## Re4Si7 (Cm, #8), p-type carriers
HSE06+SOC results
highest power factor over relaxation time (300 K): 6.2 ×10¹⁰ W/(m K² s)
highest power factor over relaxation time (600 K): 15 ×10¹⁰ W/(m K² s)
highest power factor over relaxation time (900 K): 21 ×10¹⁰ W/(m K² s)

## Ba2YAg5S6 (C2/m, #12), p-type carriers
r2SCAN+SOC results
highest power factor over relaxation time (300 K): 3.8 ×10¹⁰ W/(m K² s)
highest power factor over relaxation time (600 K): 8.4 ×10¹⁰ W/(m K² s)
highest power factor over relaxation time (900 K): 14 ×10¹⁰ W/(m K² s)

## MoTe2 (P-6m2, #187), electrons as charge carriers
r2SCAN+SOC results
remark: The undoped crystal's own electrons and holes change the coefficient by 10 μV/K or more up to 10¹⁹ per cm³ at 900 K, and the second set's often at heavier doping and lower temperature too. Those values hang on the gap, and on giving electrons and holes the same relaxation time. r2SCAN usually makes a gap too narrow. HSE06 gives these bands a gap of 1.17 eV
highest power factor over relaxation time (300 K): 27 ×10¹⁰ W/(m K² s)
highest power factor over relaxation time (600 K): 55 ×10¹⁰ W/(m K² s)
highest power factor over relaxation time (900 K): 72 ×10¹⁰ W/(m K² s)

## Ag2HgGeS4 (I-42m, #121), p-type carriers
HSE06+SOC results
highest power factor over relaxation time (300 K): 20 ×10¹⁰ W/(m K² s)
highest power factor over relaxation time (600 K): 50 ×10¹⁰ W/(m K² s)
highest power factor over relaxation time (900 K): 67 ×10¹⁰ W/(m K² s)

## MgMoO4 (I41/amd), holes
HSE06+SOC results
highest power factor over relaxation time (300 K): 31 ×10¹⁰ W/(m K² s)
highest power factor over relaxation time (600 K): 52 ×10¹⁰ W/(m K² s)
highest power factor over relaxation time (900 K): 59 ×10¹⁰ W/(m K² s)

## Li7TaO6 (R3, #146), p-type carriers
r2SCAN+SOC results
highest power factor over relaxation time (300 K): 6.8 ×10¹⁰ W/(m K² s)
highest power factor over relaxation time (600 K): 17 ×10¹⁰ W/(m K² s)
highest power factor over relaxation time (900 K): 20 ×10¹⁰ W/(m K² s)

## AgGe2BO6 (C2/c, #15), p-type carriers
HSE06+SOC results
remark: The holes are so heavy that they may hop rather than move in bands, which the calculation assumes
highest power factor over relaxation time (300 K): 6.1 ×10¹⁰ W/(m K² s)
highest power factor over relaxation time (600 K): 5.7 ×10¹⁰ W/(m K² s)
highest power factor over relaxation time (900 K): 5.0 ×10¹⁰ W/(m K² s)

## C2H8Li2N10O3 (P-1, #2), electrons as charge carriers
HSE06+SOC results
remark: The electrons are so heavy that they may hop rather than move in bands, which the calculation assumes
highest power factor over relaxation time (300 K): 4.9 ×10¹⁰ W/(m K² s)
highest power factor over relaxation time (600 K): 4.9 ×10¹⁰ W/(m K² s)
highest power factor over relaxation time (900 K): 4.2 ×10¹⁰ W/(m K² s)

## Na2Zn2Si2O7 (Ama2, #40), electrons as charge carriers
r2SCAN+SOC results
highest power factor over relaxation time (300 K): 2.8 ×10¹⁰ W/(m K² s)
highest power factor over relaxation time (600 K): 7.9 ×10¹⁰ W/(m K² s)
highest power factor over relaxation time (900 K): 14 ×10¹⁰ W/(m K² s)

## AgSc(CO3)2 (C2/c), electrons
r2SCAN+SOC results
highest power factor over relaxation time (300 K): 18 ×10¹⁰ W/(m K² s)
highest power factor over relaxation time (600 K): 36 ×10¹⁰ W/(m K² s)
highest power factor over relaxation time (900 K): 42 ×10¹⁰ W/(m K² s)

## CsAuSe3 (C2/c, #15), p-type carriers
r2SCAN+SOC results
remark: The undoped crystal's own electrons and holes change the coefficient by 10 μV/K or more up to 10¹⁸ per cm³ at 900 K, and the second set's often at heavier doping and lower temperature too. Those values hang on the gap, and on giving electrons and holes the same relaxation time. r2SCAN usually makes a gap too narrow. HSE06 gives these bands a gap of 1.71 eV
highest power factor over relaxation time (with a coefficient of at least 100 microvolt per K, 300 K): 6.3 ×10¹⁰ W/(m K² s)

## Sr3GaN3 (P6_3/m, #176), electrons as charge carriers
HSE06+SOC results
highest power factor over relaxation time (300 K): 2.1 ×10¹⁰ W/(m K² s)
highest power factor over relaxation time (600 K): 5.8 ×10¹⁰ W/(m K² s)
highest power factor over relaxation time (900 K): 10 ×10¹⁰ W/(m K² s)

## Sr2LaTaN4 (Pmn2_1, #31), electrons as charge carriers
HSE06+SOC results
highest power factor over relaxation time (300 K): 6.9 ×10¹⁰ W/(m K² s)
highest power factor over relaxation time (600 K): 19 ×10¹⁰ W/(m K² s)
highest power factor over relaxation time (900 K): 31 ×10¹⁰ W/(m K² s)

## 3R-MoSeS (R3m, #160), p-type carriers
r2SCAN+SOC results
remark: The undoped crystal's own electrons and holes change the coefficient by 10 μV/K or more up to 10¹⁸ per cm³ at 900 K, and the second set's often at heavier doping and lower temperature too. Those values hang on the gap, and on giving electrons and holes the same relaxation time. r2SCAN usually makes a gap too narrow. HSE06 gives these bands a gap of 1.34 eV
highest power factor over relaxation time (300 K): 3.9 ×10¹⁰ W/(m K² s)
highest power factor over relaxation time (600 K): 11 ×10¹⁰ W/(m K² s)
highest power factor over relaxation time (900 K): 21 ×10¹⁰ W/(m K² s)

## HgGaSbTe (R3m, #160), p-type carriers
HSE06+SOC results
highest power factor over relaxation time (300 K): 3.2 ×10¹⁰ W/(m K² s)
highest power factor over relaxation time (600 K): 11 ×10¹⁰ W/(m K² s)
highest power factor over relaxation time (900 K): 21 ×10¹⁰ W/(m K² s)

## BaCa2Bi2 (P-3m1, #164), p-type carriers
HSE06+SOC results
highest power factor over relaxation time (with a coefficient of at least 100 microvolt per K, 300 K): 4.5 ×10¹⁰ W/(m K² s)

## Ca7NbSi2N9 (P2_1/m, #11), p-type carriers
HSE06+SOC results
highest power factor over relaxation time (300 K): 11 ×10¹⁰ W/(m K² s)
highest power factor over relaxation time (600 K): 20 ×10¹⁰ W/(m K² s)
highest power factor over relaxation time (900 K): 23 ×10¹⁰ W/(m K² s)

## SrAg2GeSe4 (I222, #23), electrons as charge carriers
r2SCAN+SOC results
remark: The undoped crystal's own electrons and holes change the coefficient by 10 μV/K or more up to 10¹⁹ per cm³ at 600 K and up to 10¹⁹ at 900 K, and the second set's often at heavier doping and lower temperature too. Those values hang on the gap, and on giving electrons and holes the same relaxation time. r2SCAN usually makes a gap too narrow. HSE06 gives these bands a gap of 0.73 eV
highest power factor over relaxation time (300 K): 10 ×10¹⁰ W/(m K² s)
highest power factor over relaxation time (600 K): 23 ×10¹⁰ W/(m K² s)
highest power factor over relaxation time (900 K): 34 ×10¹⁰ W/(m K² s)

## Ag5AuF6 (C2/m, #12), electrons as charge carriers
HSE06+SOC results
highest power factor over relaxation time (300 K): 5.3 ×10¹⁰ W/(m K² s)
highest power factor over relaxation time (600 K): 15 ×10¹⁰ W/(m K² s)
highest power factor over relaxation time (900 K): 25 ×10¹⁰ W/(m K² s)

## Ta2NbO7F (Cmmm, #65), electrons as charge carriers
HSE06+SOC results
highest power factor over relaxation time (300 K): 11 ×10¹⁰ W/(m K² s)
highest power factor over relaxation time (600 K): 29 ×10¹⁰ W/(m K² s)
highest power factor over relaxation time (900 K): 46 ×10¹⁰ W/(m K² s)

## Tb2O2Te (I4/mmm, #139), p-type carriers
hybrid DFT (HSE06) results
highest power factor over relaxation time (300 K): 35 ×10¹⁰ W/(m K² s)
highest power factor over relaxation time (600 K): 72 ×10¹⁰ W/(m K² s)
highest power factor over relaxation time (900 K): 110 ×10¹⁰ W/(m K² s)

## Rb2PdI2Br4 (I4/mmm, #139), electrons as charge carriers
HSE06+SOC results
highest power factor over relaxation time (with a coefficient of at least 100 microvolt per K, 300 K): 9.2 ×10¹⁰ W/(m K² s)

## AgCd2GaSe4 (Pm), holes
r2SCAN+SOC results
remark: The undoped crystal's own electrons and holes change the coefficient by 10 μV/K or more up to 10²⁰ per cm³ at 300 K, up to 10²⁰ at 600 K and up to 10²⁰ at 900 K, and the second set's often at heavier doping and lower temperature too. Those values, of which some even have their sign reversed, hang on the gap, and on giving electrons and holes the same relaxation time. r2SCAN usually makes a gap too narrow. HSE06 gives these bands a gap of 0.02 eV
highest power factor over relaxation time (with a coefficient of at least 100 microvolt per K, 600 K): 16 ×10¹⁰ W/(m K² s)

## LaCoC2 (Cc, #9), electrons as charge carriers
r2SCAN+SOC results
remark: The undoped crystal's own electrons and holes change the coefficient by 10 μV/K or more up to 10²⁰ per cm³ at 300 K, up to 10²¹ at 600 K and up to 10²¹ at 900 K, and the second set's often at heavier doping and lower temperature too. Those values hang on the gap, and on giving electrons and holes the same relaxation time. r2SCAN usually makes a gap too narrow. HSE06 gives these bands a gap of 0.31 eV
highest power factor over relaxation time (with a coefficient of at least 100 microvolt per K, 300 K): 17 ×10¹⁰ W/(m K² s)

## CdSnSbAs (I212121), holes
HSE06+SOC results
highest power factor over relaxation time (with a coefficient of at least 100 microvolt per K, 600 K): 14 ×10¹⁰ W/(m K² s)
highest power factor over relaxation time (with a coefficient of at least 100 microvolt per K, 900 K): 30 ×10¹⁰ W/(m K² s)

## PtGeS (Pca2_1, #29), p-type carriers
HSE06+SOC results
highest power factor over relaxation time (300 K): 23 ×10¹⁰ W/(m K² s)
highest power factor over relaxation time (600 K): 58 ×10¹⁰ W/(m K² s)
highest power factor over relaxation time (900 K): 84 ×10¹⁰ W/(m K² s)

## Ba2SmNbO6 (Fm-3m), holes
r2SCAN+SOC results
highest power factor over relaxation time (300 K): 35 ×10¹⁰ W/(m K² s)
highest power factor over relaxation time (600 K): 70 ×10¹⁰ W/(m K² s)
highest power factor over relaxation time (900 K): 92 ×10¹⁰ W/(m K² s)

## BiGa2O2(AsO4) (C2/c, #15), electrons as charge carriers
HSE06+SOC results
highest power factor over relaxation time (300 K): 3.3 ×10¹⁰ W/(m K² s)
highest power factor over relaxation time (600 K): 8.8 ×10¹⁰ W/(m K² s)
highest power factor over relaxation time (900 K): 15 ×10¹⁰ W/(m K² s)

## orthorhombic YInO3, p-type carriers
HSE06+SOC results
highest power factor over relaxation time (with a coefficient of at least 100 microvolt per K, 300 K): 6.0 ×10¹⁰ W/(m K² s)

## TlBS2 (R-3m, #166), p-type carriers
HSE06+SOC results
highest power factor over relaxation time (300 K): 19 ×10¹⁰ W/(m K² s)
highest power factor over relaxation time (600 K): 27 ×10¹⁰ W/(m K² s)
highest power factor over relaxation time (900 K): 31 ×10¹⁰ W/(m K² s)

## Sr3Bi2 (R-3), holes
r2SCAN+SOC results
remark: The undoped crystal's own electrons and holes change the coefficient by 10 μV/K or more up to 10¹⁸ per cm³ at 300 K, up to 10¹⁹ at 600 K and up to 10¹⁹ at 900 K, and the second set's often at heavier doping and lower temperature too. Those values hang on the gap, and on giving electrons and holes the same relaxation time. r2SCAN usually makes a gap too narrow. HSE06 gives these bands a gap of 0.25 eV
highest power factor over relaxation time (300 K): 3.9 ×10¹⁰ W/(m K² s)
highest power factor over relaxation time (600 K): 7.4 ×10¹⁰ W/(m K² s)
highest power factor over relaxation time (900 K): 10 ×10¹⁰ W/(m K² s)

## Ca3AsCl3 (Pm-3m, #221), p-type carriers
HSE06+SOC results
highest power factor over relaxation time (with a coefficient of at least 100 microvolt per K, 600 K): 17 ×10¹⁰ W/(m K² s)